First-principles data

[HSE06-D3//r2SCAN+rVV10] CHF3 adsorbed on Si0.5Ge0.5(100)-(2×1), with one H on each dimer atom, coverage 0.82 per nm², intact (remark: not checked against measurements; one random arrangement of the alloy): adsorption energy, negative when adsorption is favourable = -0.18 eV
[r2SCAN+rVV10] OH on clean RuAl(110), undissociated, 1.00 molecules/nm² (remark: this method missed its lab check): adsorption energy, negative when adsorption is favourable = -3.80 eV
[RPBE-D3//r2SCAN+rVV10] F2 adsorbed on amorphous SiO2 with 4.1 Si-CH3 per nm², coverage 0.69 per nm², intact (remark: not checked against measurements; one small patch, and a learned potential made the glass; at best metastable, as a reacted form is lower in r2SCAN+rVV10): adsorption energy, negative when adsorption is favourable = -0.12 eV
[CCSD(T)-corrected RPA+rSE//r2SCAN+rVV10] CO on mono-H-terminated Si(100)-(2×1), both dimer atoms carrying one H each, undissociated, 0.85 molecules/nm² (remark: not checked against measurements; at best metastable, as a reacted form is lower in r2SCAN+rVV10): adsorption energy, negative when adsorption is favourable = -0.13 eV
[HSE06-D3//r2SCAN+rVV10] atomic O adsorbed on GaAs(100)-(2×2), ending in As dimers with one H each, coverage of 0.78 nm⁻² (remark: not checked against measurements; at best metastable, as a reacted form is lower in r2SCAN+rVV10; a bond of the surface opens): adsorption energy, negative when adsorption is favourable = -4.49 eV, adsorption energy relative to ½ O2 = -1.77 eV
[rev-vdW-DF2] GaF3 on clean Cu(111), undissociated, 1.14 molecules/nm² (remark: the same calculation in r2SCAN+rVV10 missed its lab check): adsorption energy, negative when adsorption is favourable = -1.41 eV
[r2SCAN+rVV10] Si(OEt)4 adsorbed on Ru(0001), with a full layer of H in fcc hollows, undissociated, 0.99 molecules/nm² (remark: not checked against measurements): adsorption energy, negative when adsorption is favourable = -0.99 eV
[r2SCAN+rVV10] Zr(NEtMe)4 adsorbed on hydroxylated α-Al2O3(0001), with 15.3 bridging OH per nm², undissociated, 0.73 molecules/nm² (remark: not checked against measurements): adsorption energy, negative when adsorption is favourable = -1.34 eV
[RPBE//rev-vdW-DF2] Si-terminated HfSi(210) slab with SiH2I2 adsorbed (bulk axes b < c < a) (remark: the same calculation in rev-vdW-DF2 missed its lab check; some starts fell apart, so it may be short-lived): surface binding energy of the adsorbate, Eb (negative if bound) = -0.93 eV, formation energy w.r.t. HI(g) + SiH4(g) + H2(g) = -2.15 eV
[RPBE-D3//r2SCAN+rVV10] H2O adsorbed on bare amorphous HfO2, coverage 0.84 per nm², intact (remark: not checked against measurements; one small patch, and a learned potential made the glass; at best metastable, as a reacted form is lower in r2SCAN+rVV10): adsorption energy, negative when adsorption is favourable = -1.40 eV
[rev-vdW-DF2//r2SCAN+rVV10] butanal adsorbed on bare Cu2O(111), undissociated, 0.81 molecules/nm²: adsorption energy, negative when adsorption is favourable = -1.13 eV
[rev-vdW-DF2//r2SCAN+rVV10] HexSH adsorbed on β-Si3N4(0001) with 6.0 F and 6.0 NH per nm², undissociated, 0.67 molecules/nm² (remark: not checked against measurements): adsorption energy, negative when adsorption is favourable = -0.58 eV
[r2SCAN+rVV10] benzaldehyde adsorbed on hydroxylated monoclinic ZrO2(-111), with 4.5 bridging OH per nm², undissociated, 0.75 molecules/nm² (remark: not checked against measurements; a bond of the surface opens): adsorption energy, negative when adsorption is favourable = -1.42 eV
[rev-vdW-DF2] surface-bound MoO2Br on silicon-terminated Mo3Si(110) (remark: this method missed its lab check): surface binding energy of the adsorbate, Eb (negative if bound) = -4.42 eV, reaction energy to form it from solid molybdenum and gaseous HBr, H2O and H2 = -2.70 eV
[RPBE-D3//r2SCAN+rVV10] ClF3 on clean MgO(100), undissociated, 0.71 molecules/nm² (remark: not checked against measurements; at best metastable, as a reacted form is lower in r2SCAN+rVV10): adsorption energy, negative when adsorption is favourable = -1.65 eV
[optB88-vdW//rev-vdW-DF2] SiH4 adsorbed on Mo(110) precovered with 10.7 Si per nm², 1.12 nm² cell (remark: the same calculation in rev-vdW-DF2 missed its lab check on clean surfaces): surface binding energy of the adsorbate, Eb (negative if bound) = -0.30 eV
[ωB97M-V//r2SCAN+rVV10] acetic acid adsorbed on hydroxylated bixbyite Y2O3(111), with 3.1 bridging OH per nm², coverage 0.52 per nm², intact (remark: not checked against measurements; at best metastable, as a reacted form is lower in r2SCAN+rVV10): adsorption energy, negative when adsorption is favourable = -1.53 eV
[r2SCAN+rVV10] AlMe2Cl adsorbed on AlN(0001), with three F for every four top Al atoms, undissociated, 1.00 molecules/nm² (remark: not checked against measurements; the slab has an unscreened polarization field; counts from the monomer, though the vapour can be largely dimers; at best metastable, as a reacted form is lower in r2SCAN+rVV10; a bond of the surface opens): adsorption energy, negative when adsorption is favourable = -3.38 eV
[vdW-DF2] SiH4 adsorbed on clean cubic TaN(100) (distorted), undissociated, 0.65 molecules/nm² (remark: the same calculation in r2SCAN+rVV10 missed its lab check; the clean slab has a lower form in this method; distant slab atoms move, so it may depend on the cell's size; the thin slab distorts; the surface is metastable, as it has a lower form; at best metastable, as a reacted form is lower in r2SCAN+rVV10): adsorption energy, negative when adsorption is favourable = -0.29 eV
[r2SCAN+rVV10//rev-vdW-DF2] CH3CH(CH3)OH adsorbed on Rh(111) (remark: the same calculation in rev-vdW-DF2 missed its lab check; the slab's lower magnetic state isn't used): surface binding energy of the adsorbate, Eb (negative if bound) = -1.03 eV, formation energy w.r.t. CH4(g) + H2O(g) + H2(g) = 1.35 eV
[rev-vdW-DF2//r2SCAN+rVV10] H2O adsorbed on graphite(0001), undissociated, 0.77 molecules/nm²: adsorption energy, negative when adsorption is favourable = -0.12 eV
[r2SCAN+rVV10] AlH3(NMe3) adsorbed on bare NiSi(010), in the setting Pnma, whose b is the shortest axis, undissociated, 0.89 molecules/nm² (remark: not checked against measurements; the thin slab distorts; the surface is metastable, as it has a lower form; at best metastable, as a reacted form is lower in r2SCAN+rVV10): adsorption energy, negative when adsorption is favourable = -2.44 eV
[rev-vdW-DF2] surface-bound SiClF3 on silicon-terminated TaSi2(10-12) (remark: this method missed its lab check): surface binding energy of the adsorbate, Eb (negative if bound) = -0.28 eV, energy of formation from HF(g), SiH4(g), HCl(g) and H2(g) = -4.92 eV
[r2SCAN+rVV10] SiH2I2 on clean Co(0001), undissociated, 1.19 molecules/nm² (remark: this method missed its lab check; at best metastable, as a reacted form is lower in r2SCAN+rVV10): adsorption energy, negative when adsorption is favourable = -1.15 eV